bare, unpassivated (110) NiAl, Si atom (in Cl3Si; bonded to 3 Cl, and to Ni of the surface) of reacted SiCl4 (split into Cl3Si (on Al and Ni) and Cl (on Al and Ni)), areal coverage of 1.08 per square nanometer
functional: RPBE ΔSCF on r2SCAN+rVV10 geometries
remark: not checked against measurements; other products may be lower
shift in Si 2p3/2 core ionisation energy (binding energy plus adsorbate-free surface work function) relative to silicon attached to 4 Cl in SiCl4 gas: -3.76 eV

α-quartz silicon dioxide, O vacancy paired with Al substituting for Si, most stable configuration of each charge state
functional: HSE06
remark: energies and stresses disagree on it; its two charges lie on unlike sites or axes; not checked against measurements
∂(ε(+1/-1) − E_VBM)/∂P: -4 meV/GPa
pressure coefficient of the energy separation from the (+1/-1) level up to the CBM: 109 meV/GPa

gaseous Zr(iPr)(OMe)3, name: isopropyltrimethoxozirconium
functional: ωB97X-D3(BJ)
center-to-ligand Zr-C separation: 2.232 Å
center-to-ligand Zr-O separation: 1.929 Å
narrowest C–Zr–O angle: 104 deg
largest angle subtended at Zr by C and O: 105 deg
O–Zr–O angle: 114 deg

reaction TiCp(NH)Cl2* → Ti(HCl)CpNCl* on N/Ti-terminated TiN(100)
functional: harmonic transition-state theory on r2SCAN+rVV10//rev-vdW-DF2
remark: the same calculation in rev-vdW-DF2 missed its lab check on barriers; only an estimate, as no saddle converged
log10(k_f/s⁻¹) at 200 °C: -14.3
log10(k_f/s⁻¹) at 300 °C: -9.2
log10(k_f/s⁻¹) at 400 °C: -5.6
log₁₀ of the backward rate constant k_b (s⁻¹) at 300 °C: 13.1

gas-phase reaction CH3OH → CH2OH + H
functional: a collision-limit estimate on CCSD(T)//PBE0-D3(BJ) with Lindemann falloff
remark: not checked against measurements
log10 of an upper bound on the rate constant in s⁻¹ at 300 °C, in 100 Pa of N2: -21.7

Al/V co-substituted Pca2₁ HfO2 (Al on 6.25% of cation sites, V on 6.25% of cation sites), 0 GPa, Hf28Al2V2O64 quasirandom supercell, single configuration
functional: HSE06
remark: not checked against measurements; the polar phase is strongly distorted; uncertain, as one strain is very soft
K_VRH: 117 GPa
shear modulus (Voigt–Reuss–Hill average): 57 GPa

initially bare Ag(111), after adsorbing 1.2 I per nm², reaction HI(g) → I(surface) + 1/2 H2(g), 0.86 nm² cell
functional: r2SCAN+rVV10
remark: this method missed its lab check
avg. reaction energy, zero to current coverage: -1.79 eV

substitutional defect Ni_Mo in an unsupported 2H-MoTe2 sheet one monolayer thick
functional: r2SCAN+rVV10
remark: such values missed their lab check
double donor level (2+/+) above E_v: -0.53 eV
double donor level (2+/+) below E_c: 1.70 eV
CTL (+2/+1) w.r.t. vacuum: -5.60 eV
donor level (+/0) above E_v: 0.23 eV
donor level (+/0) below E_c: 0.95 eV
CTL (+1/0) w.r.t. vacuum: -4.85 eV

β-Si3N4(0001) with 6.0 NH2 and 6.0 NH per nm², band of the symmetric N-H stretch of hydrogen-bonded NH2 bonded to Si (one mode per cell) at the reacting site after the step Mo(CO)6 → Mo(CO)5* + CO, 1.5 nm² cell
functional: r2SCAN+rVV10
remark: not checked against measurements; the product may have lower forms
infrared band strength per cell for out-of-plane polarisation: 2.1 km/mol

model 2 of the SiO2/Si(001) interface, regular Si-Si bond with added 2 F (charge 0; 1.1 Å into the Si from the interface; nearest its centre are Si at 1.3 Å, O at 1.5 Å and F at 1.5 Å) in a stack
functional: PBEsol on HSE06 geometries
remark: atoms' shifts narrowly missed their lab check; one small model of the interface
initial-state O 1s BE with the defect minus that without it, for one atom 4.5 Å from the defect center: -0.07 eV
initial-state O 1s BE with the defect minus that without it, for one atom 4.6 Å from the defect center: -0.06 eV
initial-state Si 2p core-electron binding energy shift (ΔCEBE) induced by the defect on one atom lying 5.2 Å from its centre, the lower in value of 2 classes at that radius: -0.09 eV
initial-state Si 2p core-electron binding energy shift (ΔCEBE) induced by the defect on one atom lying 5.2 Å from its centre, the higher in value of 2 classes at that radius: 0.00 eV
initial-state O 1s BE with the defect minus that without it, for one atom 5.4 Å from the defect center: -0.03 eV
initial-state Si 2p BE with the defect minus that without it, for one atom 5.5 Å from the defect center: -0.25 eV

(111)-oriented CoSi2 with a bare surface ending in the atomic planes Si, Co, Si, C atom (in C4CoO4; bonded to O and Co; C-O 1.14 Å, C-Co 1.78 Å; one of 4 alike) of reacted Co2(CO)8 (split into 2 × C4CoO4 (on Co and Si)), areal coverage of 0.91 per square nanometer
functional: r2SCAN ΔSCF on r2SCAN+rVV10 geometries
remark: not checked against measurements; other products may be lower
C 1s CLS after adding the surface's pre-adsorption work function (ref. C bonded to O and 2 Co in Co2(CO)8 gas): -1.37 eV
initial-state part of the C 1s shift (relative to C bonded to O and 2 Co in gaseous Co2(CO)8, after adding the adsorbate-free surface's work function): 0.43 eV
final-state (screening) part of the C 1s shift (relative to C bonded to O and 2 Co in gaseous Co2(CO)8, after adding the adsorbate-free surface's work function): -1.80 eV

K + Sn system (two neutral atoms in free space), most stable electronic state found
functional: scalar-relativistic r2SCAN
highest occupied molecular orbital (HOMO) energy at r = 0.25 Å: -1.88 eV
highest occupied molecular orbital (HOMO) energy at r = 0.3 Å: -2.79 eV
highest occupied molecular orbital (HOMO) energy at r = 0.35 Å: -2.73 eV
highest occupied molecular orbital (HOMO) energy at r = 0.4 Å: -2.50 eV
highest occupied molecular orbital (HOMO) energy at r = 0.45 Å: -2.29 eV
highest occupied molecular orbital (HOMO) energy at r = 0.5 Å: -3.22 eV

thermal ALD of TiSi2 on Si-terminated C54-TiSi2(111) from Ti(N(CH3)2)3Cp, then Si3H8, doses: 10 Pa for 2 s then 100 Pa for 10 s, with 5 s purges
functional: a mean-field microkinetic model on RPBE//rev-vdW-DF2 (worse than guessing on published processes)
remark: this model missed its lab check; the model has no sink for the precursor's carbon, so any that stays limits growth; saturation is unsure, as dense layers rebuild the surface; no growth of TiSi2; that may be false, as this functional puts deposition too far uphill; not yet steady
net Si loading per cycle at T = 400 °C: 0.046 atoms/nm²
net Ti loading per cycle at T = 400 °C: 0.00 atoms/nm²

interstitial H near the SiO2/Si0.75Ge0.25(110) interface, with the Si0.75Ge0.25 strained to Si, 0.6 Å into the Si0.75Ge0.25 from interface 2, bonded to 1 O at charge +1, bonded to 1 Si at charge -1
functional: HSE06
remark: one site in one model
total spin moment in charge state -1: 0.00 μB
nearest-neighbour distance of the H atom (H–Si), q = -1: 1.515 Å
Q(H) from IAO analysis, charge state -1: -0.16 e

H-terminated Si(110) (one H per surface Si atom), etch step (*Si)(*SiH)2SiH + HF(g) + NH3(g) → (*Si)(*SiH)2SiF + H2(g) + NH3(g) (HF replacing H, with NH3 as the proton's relay), cell area 1.25 nm²
functional: rev-vdW-DF2//r2SCAN+rVV10
remark: r2SCAN+rVV10 missed its lab check on barriers
energy barrier from the adsorbed reactants to the transition state: 0.84 eV
ΔE_TS vs. isolated reactants: -0.02 eV
reverse activation barrier with respect to the adsorbed final state: 1.20 eV

Ru(0001) with a terrace F density of 1.0 per nm², etch step *RuF + *F → RuF2(g) (the Ru is an adatom, and takes F from the terrace), 1.01 nm² supercell
functional: rev-vdW-DF2//r2SCAN+rVV10
remark: not checked against measurements; a higher saddle may lie on the way; the open-shell product is less sure
largest cumulative energy rise from any state to a later one on the reaction and desorption pathway: 4.57 eV